DFT results

Formula	Symmetry	Case	lab value	Theory	Result
Li₄BaSe₂I₂	#123	-	-	MACE-MPA-0 (machine-learned potential)	bulk modulus 22 GPa
AgTe₃	#160	lattice parameters set to InTe₃ values	-	DFT (PBEsol)	density of states within about 0.2 eV of the Fermi level 0.618 states/eV per atom; mean Fermi velocity 5.629 10⁵ m/s
CdGePBi	R3m	-	-	DFT (PBEsol)	energy of formation 0.1 eV per atom
lead scandium tantalate	#123	-	-	DFT (PBE)	energy of formation -2.3 eV per atom
KAgBr₂	#164	ε_biax = -1.5% in the (0001) plane	-	HSE06@PBE	calculated band gap 3.6 eV
Zr₂CoNiIn	#65	ε_biax = -0.75% in the (001) plane	-	DFT (PBEsol)	longest distance from Zr to its first shell of neighbours 2.691 Å; strain normal to the (001) plane 0.858 %
cubic gallium antimonide	-	lattice parameters set to AlSb values	unstrained GaSb (F-43m): band gap = 0.67 eV (298 K)	hybrid DFT (HSE06)	calculated band gap 0.3 eV
Fe₂GeS₂Se	#7	uniaxial strain ε = -1.6% along [001]	-	DFT (PBEsol)	longest distance from S to its first shell of neighbours 2.365 Å; mean transverse strain 0.274 %
HfZrSiGeO8	I-4m2	+3.6% biaxial strain in the (001) plane	-	DFT (r2SCAN)	hole mass (harmonic mean over directions) 2.518 m_e
ZnCdCl4	-	sheet	-	hybrid DFT (HSE06)	electron affinity 3.1 eV
NbMo	#65	-	-	LAK	volume 17 Å³ per atom
B₂AsSb	#115	-	-	DFT (PBEsol)	elastic constant C33 230.3 GPa; elastic constant C44 119.1 GPa; Poisson's ratio (Hill average) 0.170; Vickers hardness (empirical estimate) 15.33 GPa; longitudinal speed of sound in a polycrystal 6.657 km/s; transverse speed of sound in a polycrystal 4.196 km/s
TiTaNi₂Si₄	#10	-	-	DFT (PBEsol)	density of states within about 0.2 eV of the Fermi level 0.528 states/eV per atom
Al2InGaO6	P-3m1	on the lattice of Sc2InGaO6	-	DFT-LDA	mean electron mass 0.22 electron masses
SnSSe	#9	uniaxial strain ε = -0.8% along [010]	-	MACE-MPA-0 (machine-learned potential)	volume 31 Å³ per atom
Nb₂CAs MAX phase	-	-	-	DFT (r2SCAN)	volume 14 Å³ per atom